Computed values

formula & symmetry & functional & volume [Å³/atom] \\
\hline
In3GeO6 & Ia-3 & r2SCAN+rVV10 & 12 \\
Al9PbP9Te2S36 & P1, No. 1 & r2SCAN+rVV10 & 25 \\